DFT results

Hf5CuZn4 (space group P4/mmm) / r2SCAN meta-GGA / Hf–Cu nearest-neighbor distance: 2.80 angstrom / Hf–Zn nearest-neighbor distance: 2.84 angstrom
Tl2NbOCl5 (space group I4mm) / r2SCAN+rVV10 / Nb–O nearest-neighbor distance: 1.72 angstrom / Nb–Cl nearest-neighbor distance: 2.41 angstrom / Tl–Cl nearest-neighbor distance: 3.39 angstrom
PuAgKCl5 (space group C2/c, #15) / r2SCAN+rVV10 / Ag–Cl nearest-neighbor distance: 2.56 angstrom / Pu–Cl nearest-neighbor distance: 2.69 angstrom / K–Cl nearest-neighbor distance: 3.05 angstrom
neptunium antimonide (space group P4/mmm, #123) / r2SCAN+rVV10 / Np–Sb nearest-neighbor distance: 3.31 angstrom
CoNi2Te4 (space group Imma, #74) / r2SCAN meta-GGA / Ni–Te nearest-neighbor distance: 2.45 angstrom / Co–Te nearest-neighbor distance: 2.54 angstrom
PuDyNa2O6 (space group R3, #146) / r2SCAN meta-GGA / Pu–O nearest-neighbor distance: 2.00 angstrom / Dy–O nearest-neighbor distance: 2.23 angstrom / Na–O nearest-neighbor distance: 2.34 angstrom
Mn3Pt4Au (space group Pmmm) / r2SCAN meta-GGA / Mn–Pt nearest-neighbor distance: 2.70 angstrom / Pt–Au nearest-neighbor distance: 2.75 angstrom
C10H13ClN6O3 (space group P-1, #2) / r2SCAN+rVV10 / H–Cl nearest-neighbor distance: 2.12 angstrom